formula & case & method & remark & result \\
\hline
the gas-phase protolysis Co(EtCp)2 + HCOOH → Co(EtCp)(HCOO) + EtCpH & EtCpH: 1-ethylcyclopentadiene & r2SCAN-D4//ωB97X-D3(BJ) & the same calculation in ωB97M-V missed its lab check on activation energies & quartet-path enthalpy barrier at 298 K measured from the separated reactants 66.4 kJ/mol \\
vapor-phase conversion of SiH2I2 and SiCl3 into SiH2I and SiCl3I by an abstraction mechanism & - & PW6B95-D3(BJ)//ωB97X-D3(BJ) & the same calculation in ωB97M-V missed its lab check on activation energies & activation enthalpy at 298 K relative to the separated reactants on the doublet surface 4.4 kJ/mol \\
the gas-phase protolysis BBr2Cl + HCl → BBrCl2 + HBr & - & CCSD(T)//ωB97X-D3(BJ) & the same calculation in ωB97M-V missed its lab check on activation energies; its basis overbinds saddles with such heavy atoms, so the barrier is probably too low & enthalpy of activation at 298 K (singlet pathway, from separated reactants) 88.7 kJ/mol \\
homogeneous gas-phase protolytic reaction between TaF5 and CH3CH2OH producing Ta(CH3CH2O)F4 and HF & - & PBE0-D3(BJ)//ωB97X-D3(BJ) & the same calculation in ωB97M-V missed its lab check on activation energies; the saddle lies below the separated products & enthalpy of activation at 298 K (singlet pathway, from separated reactants) -14.0 kJ/mol \\
reaction HfI4(g) + SiH2Cl2(g) → Hf(SiHCl2)I3(g) + HI(g) & - & PW6B95-D3(BJ)//ωB97X-D3(BJ) & not checked against measurements; the saddle lies below the separated products & enthalpy of activation at 298 K (singlet pathway, from separated reactants) 155.6 kJ/mol \\
homogeneous gas-phase protolytic reaction between RuCl2(CO)3 and HCOOH producing Ru(HCOO)Cl(CO)3 and HCl & - & PBE0-D3(BJ)//ωB97X-D3(BJ) & the same calculation in ωB97M-V missed its lab check on activation energies; the saddle lies below the separated products & enthalpy of activation at 298 K (singlet pathway, from separated reactants) -31.4 kJ/mol \\
vapor-phase conversion of Ti(CH3)Cl3 and SiH3 into Ti(CH3)Cl2 and SiH3Cl by an abstraction mechanism & - & PBE0-D3(BJ)//ωB97X-D3(BJ) & the same calculation in ωB97M-V missed its lab check on activation energies & activation enthalpy at 298 K relative to the separated reactants on the doublet surface -15.5 kJ/mol \\
gas-phase ligand exchange PtH(CH3)2Cp + BH3 → PtH2(CH3)Cp + BH2CH3 & - & PW6B95-D3(BJ)//ωB97X-D3(BJ) & not checked against measurements; a lower saddle may exist & enthalpy of activation at 298 K (singlet pathway, from separated reactants) 56.1 kJ/mol \\